Simulation summary

Compound; Space group; Case; Theory; Result
monoclinic Ga4CdAs4Se; Cm, monoclinic; lattice fixed to that of CdGa4P4Se; HSE06; "mean distance to the nearest neighbour 2.397 Å; mean distance from the As site to its 4 nearest neighbours 2.400 Å"
LaIrSn2; Cmcm; on the lattice of LaIrGa2; HSE06; density of states within about 0.2 eV of the Fermi level 0.327 states/eV per atom
RuO2; P42/mnm; -; r²SCAN+rVV10; density of states within about 0.2 eV of the Fermi level 0.516 states/eV per atom
rhombohedral AuSbO2; R-3m, rhombohedral; -; AM05; volume 16 Å³ per atom